Calculated properties

bismuth scandium oxide (R3c, No. 161) by r²SCAN with spin-orbit coupling => VBM spin splitting (r2SCAN) 8 meV, spin splitting at the bottom of the conduction band with the r2SCAN meta-GGA 241 meV, linear spin-splitting coefficient at the conduction band minimum (r2SCAN) 0.99 eV Å, Rashba-like share of the spin pattern at the bottom of the conduction band (r2SCAN meta-GGA) 70 %, single-axis share of the spin texture at the conduction band minimum in r²SCAN 94 %
YBiB₁₅C₁₁N₁₅H₂₆Te₃ (P1, No. 1) by r²SCAN with spin-orbit coupling => VBM spin splitting (r2SCAN) 0.000 meV, linear spin-splitting coefficient at the valence band maximum (r2SCAN) 0.04 eV Å, relative weight of the Rashba component in the r2SCAN valence-band-edge spin texture 0.00 %, spin splitting at the bottom of the conduction band with the r2SCAN meta-GGA 87 meV, linear spin-splitting coefficient at the conduction band minimum (r2SCAN) 1.51 eV Å